## monoclinic HfO2 (P21/c), S on O's site next to W on Hf's site, charge 0, spin 1, on the O site with 3 Hf at a mean 2.08 Å, about C1 symmetry, nucleus: Hf with 6 O at 2.03 to 2.34 Å and 1 S at 2.39 Å, 4.4 Å from the atom with the most spin
DD-PBE0 on HSE06 geometries results
remark: hardly checked against measurements for such a metal; the isotropic part lacks core polarization
isotropic hyperfine coupling constant of ¹⁷⁷Hf: 11.3 MHz
axial part (A∥ − A_iso)/2 of the ¹⁷⁷Hf hyperfine tensor: 0.81 MHz